With transition-state theory on r2SCAN+rVV10 (no better than guessing on published processes), we obtain for the initial uptake of dicarbonyl(cyclopentadienyl)(ethyl)ruthenium with no inhibitor on clean W(110) surface versus an a-SiO₂ surface with 4.1 OH groups per nm² (precursor at 10 Pa) (remark: this method missed its lab check on sticking probabilities; first steps on ideal surfaces, not a film's selectivity; one patch of a glass that a learned potential made; the slab has a lower form; this approach missed its lab check on selectivity; uptake on SiO2 is rough; uptake on W(110) may be too high) a log10 of the uptake selectivity for W(110) over SiO₂ (ratio of rates) at 150 °C of 6.3, a log10 of the uptake selectivity for W(110) over SiO₂ (ratio of rates) at 250 °C of 6.1 and a log10 of the uptake selectivity for W(110) over SiO₂ (ratio of rates) at 350 °C of 5.9.